First-principles data

Within r2SCAN+rVV10, the removal of one surface atom as ZrO2(g) on initially bare ZrN(100), after replacing 4.8 N per nm² by O (0.84 nm² cell) (remark: not checked against measurements; an upper bound; r2SCAN+rVV10's magnetism here may be an artefact) is found to have a lowest-energy removal cost among the sites examined, any ligands taken off the surface of 10.25 eV. One H2O molecule in non-crystalline TiSi<sub>2</sub>O<sub>6</sub> (at one cell's bottleneck, in a ring of 4 Ti, 5 Si and 9 O atoms, centred 1.92 Å from the nearest atom of the undisturbed glass, closest contact H to O 2.21 Å, at the transition state) was studied in r2SCAN+rVV10 (remark: a learned potential made the glass; a lower path may be missing), where its Bader charge q<sub>mol</sub> of the molecule equals 0.02 e, its greatest distance between bonded atoms of the molecule equals 0.974 Å, its maximum host-atom displacement equals 0.62 Å and its glass-network distortion energy ΔE<sub>dist</sub> equals 0.68 eV. gaseous WCl5 (name: tungsten pentachloride) was studied in binary-encounter-Bethe (BEB) theory on G0W0 levels//ωB97X-D3(BJ) (remark: not checked against measurements), where its electron-impact ionization rate constant (Maxwellian EEDF, T<sub>e</sub> = 2 eV) equals 4.6e-16 m³/s, its electron-impact ionization rate constant (Maxwellian EEDF, T<sub>e</sub> = 3 eV) equals 4.2e-15 m³/s, its electron-impact ionization rate constant (Maxwellian EEDF, T<sub>e</sub> = 5 eV) equals 2.9e-14 m³/s and its electron-impact ionization rate constant (Maxwellian EEDF, T<sub>e</sub> = 10 eV) equals 1.6e-13 m³/s. the oxidation of the Si-Si bond in the silicon cluster model SiH<sub>2</sub>(OH)-SiH<sub>3</sub> by aqueous H<sub>2</sub>O<sub>2</sub>/HCl (3 additional explicit water molecules, 1 M preassociated etchant, stepwise oxidation) was studied in ωB97M-V/C-PCM//B3LYP-D4 (remark: this method missed its lab check; in ωB97M-V/SMD it lies below a neighboring minimum, so is no barrier from that side), where its G<sub>rel</sub> of the 2nd TS (H transfer, 25 °C, reference: reactants at infinite separation) equals 31.3 kJ/mol. PbTiO<sub>3</sub> in its perovskite form ((111)-oriented film under -2% biaxial strain, space group P1) was studied in r2SCAN+rVV10 (remark: not checked against measurements; functionals give different space groups; one mode may be slightly unstable), where its ECN of Ti equals 5.2, its largest deviation of Ti from its ideal lattice site equals 0.24 Å and its largest deviation of O from its ideal lattice site equals 0.03 Å. A Ga atom (bonded to 4 O at 1.79 to 1.93 Å) in a-InGaO (In:Ga = 1:2) (quenched structure 3, no defects) was studied in r2SCAN (remark: such values missed their lab check; a learned potential made the glass), where its ⁷¹Ga quadrupolar coupling constant C_Q equals 30.6 MHz and its asymmetry parameter of the nuclear quadrupole interaction equals 0.42. Within harmonic transition-state theory on r2SCAN+rVV10//rev-vdW-DF2, the reaction N2H4* → 2 NH2* on Ir(111) precovered with 3.1 acac per nm² (1.61 nm² cell, acac: acetylacetonate) (remark: the same calculation in rev-vdW-DF2 missed its lab check on clean surfaces' barriers; the layer rearranges into a lower form than its reference; the layer has a lower arrangement that the search missed; the search may have missed a lower arrangement of the layer) is found to have a lg(k<sub>rev</sub>/s⁻¹) at 300 °C, site-normalised, unit coverages of 8.4. HI(a) → H(a) + I(a) on the Ru(0001) surface predosed with chlorine to a coverage of 6.9 atoms/nm² (cell cross-section 1.02 nm^2) was studied in harmonic transition-state theory on r2SCAN+rVV10//rev-vdW-DF2 (remark: the same calculation in rev-vdW-DF2 missed its lab check on clean surfaces' barriers; any barrier to entering the layer is left out), where its common logarithm of the reaction probability per surface collision from the gas phase at 300 °C, layer blocking not included equals -0.5.